Simulation summary

| crystal | symmetry | functional | maximum dynamically screened moment of a d shell in the paramagnetic state [μB] | maximum instantaneous local moment of a d shell [μB] | quasi-particle mass in units of the bare band mass |
|---|---|---|---|---|---|
| FeAl | Cmcm | PBEsol+DMFT | 1.309 | 2.054 | 3.199 |